Simulation summary

Q: What does HSEsol give for the (11-20) trigonal Ge1 Si2 surface (P3m1) (5.8 Å film with H-terminated surfaces)?
A: The valence band maximum below the vacuum level is 5.20 eV.